Simulation summary

At the r2SCAN level, a Heusler Ru₂VGa(111) slab (terminated by a half layer of Ru over Ga) shows a work function of 4.60 eV.

According to r2SCAN, an intermetallic Nb₂Al(001) slab (P4₂/mnm) (terminated by Nb₆Al₅ over 4 Nb) has a work function of 4.22 eV.